Computed values

Within BEEF-vdW, Ag₂La₃In (P4/mmm) (remark: doubtful: it includes the strain energy of another functional's geometry) is found to have a formation enthalpy of -0.4 eV atom⁻¹.
Within PBEsol, InSn₃ (I4/mmm) is found to have a formation enthalpy of 0.0 eV atom⁻¹.
W₃Ti (Ama2) was studied in PBEsol, where its formation enthalpy equals 0.0 eV atom⁻¹.
RuNi₂Al₃ (P3̄m1) was studied in PBEsol, where its formation enthalpy equals -0.7 eV atom⁻¹.
La2Al2Te (R-3m) was studied in PBEsol, where its formation enthalpy equals -0.9 eV atom⁻¹.
Mg₂Pd (I4/mmm) was studied in BEEF-vdW, where its formation enthalpy equals -0.5 eV atom⁻¹.
KO₂Cl (C2/c) was studied in PBEsol, where its formation enthalpy equals -0.8 eV atom⁻¹.
ordered Hg₀.₂Cd₀.₈Se (I4̄) was studied in PET-OMAD-S (machine-learned potential), where its formation enthalpy equals -0.5 eV atom⁻¹.
Within r2SCAN, ordered PbS₀.₄Te₀.₆ (C2/m) is found to have a formation enthalpy of -0.6 eV atom⁻¹.
YNi₄Si (Cmmm) was studied in PET-OMat-S (machine-learned potential), where its formation enthalpy equals -0.6 eV atom⁻¹.
BaSrWAlO₆ (F4̄3m) was studied in LAK, where its formation enthalpy equals -3.0 eV atom⁻¹.
Within r2SCAN, BaCuPF (P4/nmm) is found to have a formation enthalpy of -2.0 eV atom⁻¹.